Calculated properties

Hf(NEt2)4 adsorbed on bare TiN(100) (coverage 0.56 per nm², intact) was studied in r2SCAN+rVV10, where its shortest bond from adsorbate Hf to surface N equals 2.57 Å, its shortest bond from adsorbate N to surface Ti equals 2.48 Å, its largest change in hafnium-nitrogen bond length on adsorption equals 0.145 Å, its largest change in carbon-nitrogen bond length on adsorption equals 0.038 Å and its largest change in carbon-hydrogen bond length on adsorption equals 0.014 Å. Within rev-vdW-DF2, Hf(NH3)Br4 adsorbed on Hf/N-terminated HfN(100) (remark: the program warned about an electronic state) is found to have a shortest Hf–N bond length between adsorbate and surface of 2.23 Å, a shortest adsorbate-surface Hf-Hf bond length of 3.22 Å, a shortest Br–Hf bond length between adsorbate and surface of 2.75 Å, a hafnium–bromine bond length in the adsorbate of 2.69 Å, a hafnium–nitrogen bond length in the adsorbate of 2.41 Å and a nitrogen–hydrogen bond length in the adsorbate of 1.02 Å.